* monoclinic SSeSn (C2/m, #12): MACE-MPA-0+D3(BJ) (machine-learned potential) formation energy -0.48 eV atom⁻¹
* tetragonal potassium hydrogen fluoride: PET-MAD-S 1.6 (machine-learned potential) formation energy -2.44 eV atom⁻¹ [experiment: formation enthalpy -2.404 eV/atom (298.15 K)]
* trigonal Ge3La2NiPd3Zn3 (P3m1, #156): PET-OMat-S (machine-learned potential) formation energy -0.58 eV atom⁻¹
* triclinic As5Nb8P3 (P1, #1): PBE formation energy -0.81 eV atom⁻¹